First-principles data

With DFT-r2SCAN, we obtain for the (V_P + Si_In) complex in indium phosphide (charge 0, atom: P with 1 Si at 2.34 Å and 3 In at 2.57 to 2.59 Å, 2.3 Å from the defect) (remark: the vacancy's electrons may be shared out unevenly) a Bader charge of P (ground state) of -0.97 e and a change in the Bader charge of P (from the perfect crystal) of -0.15 e.
Calculations on P trapped at a vacancy of N in MoN (Pnma) (P next to 6 Mo and 6 N) with DFT-r2SCAN yield a Bader charge of P of -0.90 e and a Bader volume of P of 13.3 Å³.
Calculations on P bound to the Al vacancy in purple plague (Fm-3m, #225) (P next to 4 Au and 6 Al) with DFT-r2SCAN yield a Bader charge of P of -0.31 e and a Bader volume of P of 19.7 Å³.
With DFT-r2SCAN, we obtain for P bound to the Al vacancy in OsAl (Pm-3m, #221) (P next to 8 Os and 6 Al) a Bader charge of P of -0.10 e and a Bader volume of P of 11.6 Å³.
Calculations on the P–vacancy complex in cobalt (Fm-3m, #225) (ferromagnetic, P next to 12 Co) with RPBE yield a Bader charge of P of -0.55 e, a Bader volume of P of 14.1 Å³, a magnetic moment of P of 0.00 μB and a change in total magnetic moment from the perfect crystal of -3.8 μB.